Simulation summary

We ran r²SCAN on Pd4AgAl5 (P4/mmm, no. 123) and found that its stiffness matrix element C11 is 192 GPa, its stiffness matrix element C12 is 140 GPa, its stiffness matrix element C13 is 135 GPa, its stiffness matrix element C33 is 184 GPa, its stiffness matrix element C44 is 85.0 GPa and its stiffness matrix element C66 is 88.6 GPa.
When MgZrRhAl (F-43m, no. 216) is calculated with r²SCAN, the stiffness matrix element C11 is 176 GPa, the stiffness matrix element C12 is 111 GPa and the stiffness matrix element C44 is 91.4 GPa.
When Zr3In (Pm-3m) is calculated with r²SCAN, the stiffness matrix element C11 is 146 GPa, the stiffness matrix element C12 is 76.8 GPa and the stiffness matrix element C44 is 75.6 GPa.
We ran r2SCAN+rVV10 on K3AlAs2 (P-1, no. 2) and found that its stiffness matrix element C44 is 11.0 GPa, its stiffness matrix element C55 is 12.2 GPa, its stiffness matrix element C66 is 8.7 GPa, its stiffness matrix element C14 is -1.7 GPa, its stiffness matrix element C15 is 0.2 GPa and its stiffness matrix element C16 is -4.9 GPa.
When Mg3N2 (R-3c, no. 167) is calculated with r²SCAN, the stiffness matrix element C11 is 254 GPa, the stiffness matrix element C12 is 75.6 GPa, the stiffness matrix element C13 is 59.0 GPa, the stiffness matrix element C33 is 209 GPa, the stiffness matrix element C44 is 84.4 GPa and the stiffness matrix element C14 is 13.2 GPa.
When ZrSnS4 (C2/m, no. 12) is calculated with r2SCAN+rVV10, the stiffness matrix element C46 is -13.8 GPa.
We ran r²SCAN on SrYZn2Ga2 (P-3m1, no. 164) and found that its stiffness matrix element C11 is 146 GPa, its stiffness matrix element C12 is 22.0 GPa, its stiffness matrix element C13 is 30.1 GPa, its stiffness matrix element C33 is 76.0 GPa, its stiffness matrix element C44 is 32.2 GPa and its stiffness matrix element C14 is 1.6 GPa.
We ran r²SCAN on Sr2NiRh3Ga4 (P-4m2) and found that its stiffness matrix element C11 is 142 GPa, its stiffness matrix element C12 is 69.1 GPa, its stiffness matrix element C13 is 89.8 GPa, its stiffness matrix element C33 is 138 GPa, its stiffness matrix element C44 is 37.1 GPa and its stiffness matrix element C66 is 31.0 GPa.
When Ti3WRh2 (P4/mmm, no. 123) is calculated with r²SCAN, the stiffness matrix element C11 is 289 GPa, the stiffness matrix element C12 is 199 GPa, the stiffness matrix element C13 is 130 GPa, the stiffness matrix element C33 is 340 GPa, the stiffness matrix element C44 is 66.7 GPa and the stiffness matrix element C66 is 76.6 GPa.
We ran r²SCAN on Sr2Rh3Ge (R-3m, no. 166) and found that its stiffness matrix element C11 is 182 GPa, its stiffness matrix element C12 is 64.2 GPa, its stiffness matrix element C13 is 74.0 GPa, its stiffness matrix element C33 is 190 GPa, its stiffness matrix element C44 is 30.8 GPa and its stiffness matrix element C14 is 1.7 GPa.
We ran r2SCAN+rVV10 on C8H6Br2CuN2 (C2/m, no. 12) and found that its stiffness matrix element C44 is 18.5 GPa, its stiffness matrix element C55 is 6.5 GPa, its stiffness matrix element C66 is 5.2 GPa, its stiffness matrix element C15 is -2.9 GPa, its stiffness matrix element C25 is 1.1 GPa and its stiffness matrix element C35 is 3.9 GPa.
We ran r²SCAN on BaCr2AsO10 (P-1, no. 2) and found that its stiffness matrix element C44 is 19.0 GPa, its stiffness matrix element C55 is 16.4 GPa, its stiffness matrix element C66 is 19.6 GPa, its stiffness matrix element C14 is 0.3 GPa, its stiffness matrix element C15 is -0.1 GPa and its stiffness matrix element C16 is -1.3 GPa.
When YAu3Ga2 (C2/m) is calculated with r²SCAN, the stiffness matrix element C44 is 33.2 GPa, the stiffness matrix element C55 is 18.6 GPa, the stiffness matrix element C66 is 48.8 GPa, the stiffness matrix element C15 is -2.6 GPa, the stiffness matrix element C25 is -7.2 GPa and the stiffness matrix element C35 is 15.7 GPa.
We ran r²SCAN on TaMoAs4 (Cm, no. 8) and found that its stiffness matrix element C44 is 108 GPa, its stiffness matrix element C55 is 96.1 GPa, its stiffness matrix element C66 is 88.7 GPa, its stiffness matrix element C15 is -7.8 GPa, its stiffness matrix element C25 is 5.8 GPa and its stiffness matrix element C35 is 1.5 GPa.
We ran r2SCAN+rVV10 on Ba2Sr2Pt (C2/m, no. 12) and found that its stiffness matrix element C44 is 8.0 GPa, its stiffness matrix element C55 is 2.7 GPa, its stiffness matrix element C66 is 8.2 GPa, its stiffness matrix element C15 is 3.3 GPa, its stiffness matrix element C25 is -3.3 GPa and its stiffness matrix element C35 is 0.6 GPa.
When Y2Rh2Al (Immm, no. 71) is calculated with r²SCAN, the stiffness matrix element C44 is 15.3 GPa, the stiffness matrix element C55 is 29.0 GPa and the stiffness matrix element C66 is 50.6 GPa.
When LaNiPdAs2 (P4/nmm) is calculated with r²SCAN, the stiffness matrix element C11 is 182 GPa, the stiffness matrix element C12 is 84.2 GPa, the stiffness matrix element C13 is 91.0 GPa, the stiffness matrix element C33 is 196 GPa, the stiffness matrix element C44 is 64.9 GPa and the stiffness matrix element C66 is 41.2 GPa.
When HfCo3B2 (P6/mmm) is calculated with r²SCAN, the stiffness matrix element C11 is 511 GPa, the stiffness matrix element C12 is 122 GPa, the stiffness matrix element C13 is 178 GPa, the stiffness matrix element C33 is 480 GPa and the stiffness matrix element C44 is 176 GPa.
We ran r2SCAN+rVV10 on Cd2CP2O6Cl2·5H2O (P-1) and found that its stiffness matrix element C44 is 9.7 GPa, its stiffness matrix element C55 is 9.6 GPa, its stiffness matrix element C66 is 16.7 GPa, its stiffness matrix element C14 is -0.1 GPa, its stiffness matrix element C15 is 0.3 GPa and its stiffness matrix element C16 is 5.2 GPa.
When Y4CuIn3 (P4/mmm, no. 123) is calculated with r²SCAN, the stiffness matrix element C11 is 90.7 GPa, the stiffness matrix element C12 is 48.0 GPa, the stiffness matrix element C13 is 53.8 GPa, the stiffness matrix element C33 is 92.1 GPa, the stiffness matrix element C44 is 47.3 GPa and the stiffness matrix element C66 is 42.8 GPa.
We ran r2SCAN+rVV10 on (C4H4N2)(C6H2O2F4) (P-1) and found that its stiffness matrix element C45 is 0.6 GPa, its stiffness matrix element C46 is -1.3 GPa and its stiffness matrix element C56 is -2.5 GPa.
When Ba9La2S12 (C2/m, no. 12) is calculated with r2SCAN+rVV10, the stiffness matrix element C11 is 75.2 GPa, the stiffness matrix element C12 is 27.3 GPa, the stiffness matrix element C13 is 33.5 GPa, the stiffness matrix element C22 is 75.2 GPa, the stiffness matrix element C23 is 33.5 GPa and the stiffness matrix element C33 is 72.2 GPa.
We ran r²SCAN on SrPdGa2Ge (Cmcm, no. 63) and found that its stiffness matrix element C44 is 36.7 GPa, its stiffness matrix element C55 is 55.4 GPa and its stiffness matrix element C66 is 40.8 GPa.
When La2Pt5B (I4mm, no. 107) is calculated with r²SCAN, the stiffness matrix element C11 is 222 GPa, the stiffness matrix element C12 is 98.0 GPa, the stiffness matrix element C13 is 113 GPa, the stiffness matrix element C33 is 198 GPa, the stiffness matrix element C44 is 23.0 GPa and the stiffness matrix element C66 is 41.6 GPa.
When Zr12CuIn3 (P4/mmm, no. 123) is calculated with r²SCAN, the stiffness matrix element C11 is 141 GPa, the stiffness matrix element C12 is 79.8 GPa, the stiffness matrix element C13 is 78.4 GPa, the stiffness matrix element C33 is 141 GPa, the stiffness matrix element C44 is 57.1 GPa and the stiffness matrix element C66 is 61.3 GPa.
When MgInSn3 (Ama2, no. 40) is calculated with r²SCAN, the stiffness matrix element C11 is 57.8 GPa, the stiffness matrix element C12 is 25.7 GPa, the stiffness matrix element C13 is 23.2 GPa, the stiffness matrix element C22 is 69.8 GPa, the stiffness matrix element C23 is 34.3 GPa and the stiffness matrix element C33 is 59.3 GPa.
We ran r²SCAN on Hf3ZrNi2 (Fmm2) and found that its stiffness matrix element C11 is 182 GPa, its stiffness matrix element C12 is 108 GPa, its stiffness matrix element C13 is 81.7 GPa, its stiffness matrix element C22 is 178 GPa, its stiffness matrix element C23 is 146 GPa and its stiffness matrix element C33 is 201 GPa.
We ran r²SCAN on Sc5Hf3As8 (R-3m, no. 166) and found that its stiffness matrix element C11 is 196 GPa, its stiffness matrix element C12 is 52.7 GPa, its stiffness matrix element C13 is 70.3 GPa, its stiffness matrix element C33 is 178 GPa, its stiffness matrix element C44 is 88.0 GPa and its stiffness matrix element C14 is -24.4 GPa.
We ran r²SCAN on Ca3Fe3N5 (P-1) and found that its stiffness matrix element C24 is 5.4 GPa, its stiffness matrix element C25 is -3.8 GPa, its stiffness matrix element C26 is 19.1 GPa, its stiffness matrix element C34 is 7.9 GPa, its stiffness matrix element C35 is -22.4 GPa and its stiffness matrix element C36 is 4.7 GPa.
When Ni2CuZn3 (P4/mmm, no. 123) is calculated with r²SCAN, the stiffness matrix element C11 is 224 GPa, the stiffness matrix element C12 is 97.1 GPa, the stiffness matrix element C13 is 148 GPa, the stiffness matrix element C33 is 165 GPa, the stiffness matrix element C44 is 108 GPa and the stiffness matrix element C66 is 65.4 GPa.
We ran r²SCAN on Dy3CuSnSe7 (P63, no. 173) and found that its stiffness matrix element C11 is 98.9 GPa, its stiffness matrix element C12 is 40.3 GPa, its stiffness matrix element C13 is 40.7 GPa, its stiffness matrix element C33 is 67.2 GPa and its stiffness matrix element C44 is 25.6 GPa.
When SrAu4 (C2/m, no. 12) is calculated with r²SCAN, the stiffness matrix element C46 is 3.1 GPa.